Computed values

Formula	Symmetry	System	expt.	Functional	Computed E_gap [eV]
YScTaNbO8	P2	-	-	mBJ	4.5
trigonal TaNBr	P-3m1	-	-	PBE+D3(BJ)	0.0
zinc blende GaP	-	-	band gap = 2.3 eV (zinc-blende, indirect)	DFT-PBE	1.5
triclinic Hf2ZrGe3N8	P1	on the lattice of Hf2ZrSi3N8	-	HSE06@PBE	3.6